Calculated properties

When orthorhombic Ag2CdSiSe4 in Pmn21, orthorhombic is calculated with AM05, the theoretical bandgap energy is 0.42 eV.